At the r2SCAN on r2SCAN+rVV10 geometries level, a surface Si atom (bonded to 3 O, and to O of the adsorbate; 2.4 Å below the adsorbate-free surface's top heavy atom) beside reacted atomic O (turned into ClO (with Cl from the slab, on Si)) on α-cristobalite SiO2(101) with 4.9 Cl per nm² (coverage 0.61 per nm²) (remark: other products may be lower) shows a Bader effective charge of silicon in the ground state of 3.22 e and a final-state Bader charge of Si, including the core-hole charge of 3.48 e.

At the r2SCAN on r2SCAN+rVV10 geometries level, a surface Si atom (bonded to O and 2 Si, and to S of the adsorbate; 1.4 Å below the adsorbate-free surface's top heavy atom) beside adsorbed atomic S on (OH + H)/Si(100)-(2×1) (one pair per dimer, all OH on one side of the row) (coverage 0.85 per nm²) (remark: a bond of the surface opens) shows a Bader effective charge of silicon in the ground state of 1.41 e and a final-state Bader charge of Si, including the core-hole charge of 0.37 e.